Crystal  System  Method  Remark  Quadrupole coupling C_Q of ¹¹⁵In [MHz]
amorphous In-Ga oxide (In:Ga = 1:1)  In atom (bonded to 6 O at 2.09 to 2.47 Å), defect-free, quenched sample 8  HSE06 on r²SCAN geometries  such values missed their lab check, which had only other elements; a learned potential made the glass  318